F occupying the oxygen site in amorphous 1:3:2 In-Ga-Zn oxide, O site, pre-defect bonds to Ga of 1.85/1.87/1.89 Å, EF = EC, vs. ½F2 and ½O2 by HSE06 (relaxed in HSE06) (remark: a learned potential made the glass; not checked against measurements; one site in one model) -> formation energy in charge state +1 1.16 eV
Cl on O's site in amorphous InGaZnO4 (cooled at 270 K/ps), at an O site originally bonded to Ga at 1.90 Å, Ga at 2.04 Å, In at 2.12 Å, In at 2.30 Å, Fermi level at the conduction band minimum, against ½Cl2 and ½O2 by HISS (remark: a learned potential made the glass; not checked against measurements; one site in one model) -> formation energy in charge state -1 3.69 eV